Task: estimate the rigid-ion Morse (force field) result for BaSr2Zr3O9 (P-3m1).
Answer: softest optical mode frequency at q = 0 (negative if unstable) 31.03 cm^-1